Computed values

formula & space group & system & functional & result \\
\hline
gadolinium yttrium germanide (GdYGe₂) & Amm2 & - & DFT-PBEsol & density of states within about 0.2 eV of the Fermi level 0.571 states/eV per atom; mean Fermi velocity 4.006 10⁵ m/s; spin polarisation near the Fermi level -12.57 %; largest spin moment on one atom 6.999 μB \\
Si₂CGe & Cm & (010) surface, 6.9 Å film & DFT-PBE & electron affinity 4.63 eV \\